DFT results

amorphous In-Ga-Zn-O (In:Ga:Zn = 2:1:2), O atom (bonded to 2 In and 1 Zn; 2.48 Å from the defect) at interstitial H (charge -1; as H on metal; nearest metals In at 1.8 Å, Zn at 1.8 Å, In at 3.0 Å, Zn at 3.1 Å and Zn at 3.2 Å)
functional: HSE06 on r²SCAN geometries
remark: such values missed their lab check; a learned potential made the glass; usually not the lowest form at this charge
¹⁷O quadrupole coupling constant (C_Q): 5.86 MHz

amorphous In-Zn-O with In:Zn = 1:3, O atom (bonded to 1 In and 3 Zn; 2.80 Å from the defect) at interstitial H (charge +1; as a hydroxyl; nearest metals Zn at 2.3 Å, Zn at 2.3 Å, Zn at 2.5 Å, Zn at 2.5 Å and In at 2.6 Å)
functional: r2SCAN
remark: such values missed their lab check; a learned potential made the glass; the sign means little, as η is near 1
¹⁷O quadrupole coupling constant (C_Q): -1.45 MHz
EFG asymmetry parameter η: 0.92

amorphous Ga-Zn-O with Ga:Zn = 2:1, O atom (bonded to 1 Ga and 3 Zn at 1.97 to 2.26 Å), quenched, defect-free, sample ID 2
functional: HSE06 on r²SCAN geometries
remark: such values missed their lab check; a learned potential made the glass
¹⁷O quadrupole coupling constant (C_Q): 2.93 MHz

amorphous InGaZnO4 of low density (4.75 g/cm³), O atom (bonded to 1 In, 1 Ga and 1 Zn; 2.63 Å from the defect) at interstitial H (charge -1; as H on metal; nearest metals In at 1.9 Å, In at 2.1 Å, In at 2.8 Å, In at 2.8 Å and Zn at 2.9 Å)
functional: r2SCAN
remark: such values missed their lab check; a learned potential made the glass; the structure isn't a minimum in HSE06; usually not the lowest form at this charge
¹⁷O quadrupole coupling constant (C_Q): 3.85 MHz
EFG asymmetry parameter η: 0.55

amorphous In-Ga-Zn oxide (In:Ga:Zn = 10:1:1), O atom (bonded to 4 In; 2.77 Å from the defect) at interstitial H (charge -1; as H on metal; nearest metals In at 1.8 Å, In at 2.1 Å, In at 2.8 Å, In at 2.8 Å and In at 2.8 Å)
functional: HSE06 on r²SCAN geometries
remark: such values missed their lab check; a learned potential made the glass; usually not the lowest form at this charge
¹⁷O quadrupole coupling constant (C_Q): -1.65 MHz

amorphous In-Ga-Zn-O (In:Ga:Zn = 2:1:1), O atom (of a hydroxyl; neighbours Ga at 1.96 Å (which has 4 O), Ga at 2.20 Å (5 O), In at 2.37 Å (5 O); H at 0.976 Å; 0.98 Å from the defect) at interstitial H (charge -1; as a hydroxyl; nearest metals Ga at 2.5 Å, Ga at 2.6 Å, In at 2.8 Å, Ga at 3.1 Å and Ga at 3.1 Å)
functional: HSE06 on r²SCAN geometries
remark: such values missed their lab check; a learned potential made the glass; it may ionize in a larger cell; metals trap two of the electrons, and in HSE06 such forms are almost never as stable as charge +1; includes a lasting rearrangement of the glass
¹⁷O quadrupole coupling constant (C_Q): -6.17 MHz
EFG asymmetry parameter η: 0.05

amorphous In-Ga-O with In:Ga = 1:2, O atom (bonded to 1 In and 2 Ga at 1.85 to 2.18 Å), quenched, defect-free, sample ID 1
functional: LAK on r²SCAN geometries
remark: such values missed their lab check; a learned potential made the glass
¹⁷O quadrupole coupling constant (C_Q): 4.55 MHz

amorphous In-Ga oxide (In:Ga = 1:1), O atom (bonded to 1 In and 2 Ga at 1.85 to 2.15 Å), defect-free, quenched sample 2
functional: LAK on r²SCAN geometries
remark: such values missed their lab check; a learned potential made the glass
¹⁷O quadrupole coupling constant (C_Q): 3.21 MHz